Simulation summary

Q: What does HSE06 hybrid DFT give for ordered MgSe0.5Te0.5 in P4/mmm (+3.38% shear strain between [100] and [001])?
A: The mean nearest-neighbor separation is 2.848 Å, the shortest Te–X distance (X in the first shell) is 2.848 Å and the first-shell Te bond distance (max.) is 2.859 Å.

Task: estimate the r2SCAN meta-GGA result for Ti3N in Cmmm.
Answer: E_form -1.09 eV/atom

Q: What does PBEsol+DMFT give for IrCo4 in I4/m?
A: The max. long-lived d moment (PM state) is 0.668 Bohr magnetons, the maximum equal-time d-shell moment is 1.620 Bohr magnetons and the m*/m_band is 2.037.

Q: What does HSE06 hybrid DFT give for CuGa2AsS2 in I-4m2 (+2% uniaxial strain along [100])?
A: The lowest optical-branch frequency at the BZ center (negative for an imaginary mode) is 73.90 cm-1.

When GeS2 (amorphous) is measured, the refractive index is 2.2 (at 589 nm).
Task: estimate the HSE06+BSE result for GeS2 in P3_121.
Answer: lowest direct exciton binding energy 0.368 eV, first bright exciton energy EX 2.708 eV and refractive index at 589 nm including excitonic effects 2.804

Task: estimate the HSE06 hybrid DFT result for Hf2NbCN2 in I4/mmm (remark: doubtful: it includes the strain energy of another functional's geometry).
Answer: E_form -1.43 eV/atom

Q: What does DFT (PBEsol) give for PbZn3SSe3 in Cm?
A: The E_form is -0.55 eV/atom.

Task: estimate the PET-OMat-S (machine-learned potential) result for CsK2H6N3 in Cm.
Answer: mean atomic volume 16.3 A^3/atom

Q: What does r²SCAN+rVV10 give for Hf3CuZn2 in P4/mmm?
A: The mean density of states in a window of roughly ±0.2 eV centred on EF is 0.826 states/eV per atom.

Q: What does r2SCAN meta-GGA give for KNbS3 in Amm2 (remark: doubtful: it relaxed to a cell whose proportions differ from the given one's by over 8%)?
A: The lowest optical-branch frequency at the BZ center (negative for an imaginary mode) is 60.64 cm-1.

Q: What does r2SCAN meta-GGA give for CoNi5 in Cmmm (on the lattice of CoCu5)?
A: The theoretical energy gap is 0.00 eV.

Task: estimate the HSE06 hybrid DFT result for YRhPdZn in F-43m.
Answer: theoretical energy gap 0.00 eV

Q: What does DFT-LDA give for B2NP in P-4m2?
A: The conduction-band effective mass is 0.25 m_e.

Task: estimate the PET-OMat-S (machine-learned potential) result for Sc2ZrPdPt2 in C2/c.
Answer: Debye temperature (elastic) 258.1 K

Q: What does PBEsol+SOC give for MnZn2CoSe4 in P-42m (-0.75% uniaxial strain along [001])?
A: The mean density of states in a window of roughly ±0.2 eV centred on EF is 0.687 states/eV per atom, the maximum local spin moment is 3.992 Bohr magnetons and the maximum absolute local orbital moment is 0.227 Bohr magnetons.

Q: What does TPSS give for ZrNiCuAl in F-43m (+1.5% biaxial strain in the (001) plane)?
A: The mean density of states in a window of roughly ±0.2 eV centred on EF is 0.449 states/eV per atom, the mean Fermi speed is 3.640 10⁵ m/s, the energy relative to the unstrained structure is 2.848 meV atom⁻¹ and the average of the two in-plane principal stresses (tension taken as positive) is 2.586 GPa.